Calculated properties

Calculations on zirconium(IV) selenide [#227] with DFT-r2SCAN yield a longitudinal speed of sound in a polycrystal of 3.755 km/s, a transverse speed of sound in a polycrystal of 2.219 km/s and an elastic Debye temperature of 245.0 K. Calculations on Y4Ni8AlGaGe6 [#121] with DFT-PBEsol yield a longitudinal speed of sound in a polycrystal of 5.391 km/s, a transverse speed of sound in a polycrystal of 2.795 km/s and an elastic Debye temperature of 373.7 K. Calculations on Ga3AlP2SbAs [#1] with PET-OMat-S (machine-learned potential) yield a longitudinal speed of sound in a polycrystal of 5.113 km/s, a transverse speed of sound in a polycrystal of 2.980 km/s and an elastic Debye temperature of 342.9 K. With DFT-PBEsol, we obtain for K2SiAsP [#46] a longitudinal speed of sound in a polycrystal of 4.016 km/s, a transverse speed of sound in a polycrystal of 2.187 km/s and an elastic Debye temperature of 239.9 K. Calculations on Co2Pt2Ni3 [#12] with DFT-PBEsol yield a longitudinal speed of sound in a polycrystal of 5.342 km/s, a transverse speed of sound in a polycrystal of 2.822 km/s and an elastic Debye temperature of 411.7 K. Calculations on YScIrNi [#216] with MACE-MPA-0 (machine-learned potential) yield a longitudinal speed of sound in a polycrystal of 4.378 km/s, a transverse speed of sound in a polycrystal of 2.110 km/s and an elastic Debye temperature of 267.8 K. Calculations on Sc3ZnO [#221] with SevenNet-l3i5 (machine-learned potential) yield a longitudinal speed of sound in a polycrystal of 5.638 km/s, a transverse speed of sound in a polycrystal of 2.944 km/s and an elastic Debye temperature of 382.5 K. Calculations on MgTiAuAg [#216] with MACE-MPA-0 (machine-learned potential) yield a longitudinal speed of sound in a polycrystal of 4.029 km/s, a transverse speed of sound in a polycrystal of 2.050 km/s and an elastic Debye temperature of 263.5 K. With PET-MAD-S 1.6 (machine-learned potential), we obtain for Al3GaSb2As2 [Cmm2] a longitudinal speed of sound in a polycrystal of 4.854 km/s, a transverse speed of sound in a polycrystal of 2.768 km/s and an elastic Debye temperature of 309.0 K. With SG4, we obtain for magnesium aluminium oxide spinel a longitudinal speed of sound in a polycrystal of 9.523 km/s, a transverse speed of sound in a polycrystal of 5.246 km/s and an elastic Debye temperature of 822.7 K. Experimentally, it has a longitudinal speed of sound of 9730 m/s (spinel, polycrystal), a transverse speed of sound of 5.66 km/s (spinel) and a Debye temperature of 861.4 K (spinel, single crystal, 298 K, from elastic constants, Hill average from single-crystal elastic constants). Calculations on Co2AgAl [#187] with DFT-PBEsol yield a longitudinal speed of sound in a polycrystal of 5.189 km/s, a transverse speed of sound in a polycrystal of 2.728 km/s and an elastic Debye temperature of 389.1 K. With SevenNet-l3i5 (machine-learned potential), we obtain for PtS [Fm-3m] a longitudinal speed of sound in a polycrystal of 3.625 km/s, a transverse speed of sound in a polycrystal of 1.093 km/s and an elastic Debye temperature of 145.5 K. Calculations on Ga2Al3PAs4 [Imm2] with DFT-PBEsol yield a longitudinal speed of sound in a polycrystal of 5.630 km/s, a transverse speed of sound in a polycrystal of 3.207 km/s and an elastic Debye temperature of 377.2 K. With DFT-PBEsol, we obtain for La2Ni4Sb2CN [C2/m] a longitudinal speed of sound in a polycrystal of 4.818 km/s, a transverse speed of sound in a polycrystal of 2.429 km/s and an elastic Debye temperature of 321.0 K. Calculations on InGa3Al2P6 [#5] with DFT-PBEsol yield a longitudinal speed of sound in a polycrystal of 6.219 km/s, a transverse speed of sound in a polycrystal of 3.524 km/s and an elastic Debye temperature of 422.6 K. Calculations on CrIrCo2 [Cmcm] with DFT-PBEsol yield a longitudinal speed of sound in a polycrystal of 6.143 km/s, a transverse speed of sound in a polycrystal of 3.429 km/s and an elastic Debye temperature of 507.5 K.